First-principles data

[PBEsol] FrLi2As [Pmmn], (010) surface, 7.0 Å film: valence band maximum below the vacuum level = 2.76 eV
[PBEsol] PdPbF6 [R-3m, no. 166] (remark: doubtful): hole effective mass m_h* harmonically averaged over directions = 2.380 m_e
[PET-OMat-S (machine-learned potential)] Pt2AuSn4 [R-3m, no. 166] (remark: without LO-TO splitting): maximum zone-center phonon frequency (no LO-TO splitting) = 157 cm^-1
[HSE06] SrCa2Ir [Cmcm, no. 63] (remark: doubtful: it includes the strain energy of another functional's geometry): formation energy = -0.22 eV per atom
[TM] TaSe2 [P-6m2], Ru substituting for Ta (site 1 of 3), 1 in 16 (remark: doubtful: the cells may differ in a second way, such as a distortion that only some of them made, so their differences needn't come from the stated change): density of states within about 0.4 eV of the Fermi energy = 0.530 states/eV per atom
[r2SCAN] Cd6S4SeTe [R3], In substituting for Cd (next to 3 S and 1 Se), 1 in 12: ΔE_sub = 0.95 eV
[mTASK] FeAlGe [P4/nmm], (001) surface, 16.4 Å film: work function φ = 3.43 eV
[LDA] NbNi2(001) [I4/mmm, no. 139], slab thickness = 11.7 Å (remark: doubtful: the average over energy may be far from the value at the Fermi level itself, and can even change the other way): density of states within about 0.2 eV of the Fermi energy = 0.840 states/eV per atom
[HSE06] Y4CuZn2Ga(11-20) [R-3m, no. 166], slab thickness = 12.4 Å: calculated band-gap energy = 0.00 eV
[PBEsol] Ca3Ni7Si2 [C2/m, no. 12]: density of states within about 0.4 eV of the Fermi energy = 0.572 states/eV per atom
[LDA] MgNbCo2 [Fm-3m, no. 225] (remark: doubtful: it includes the strain energy of another functional's geometry): formation energy = -0.08 eV per atom
[PBEsol] Nb3CrAl2C2 [P3m1, no. 156]: density of states within about 0.4 eV of the Fermi energy = 0.481 states/eV per atom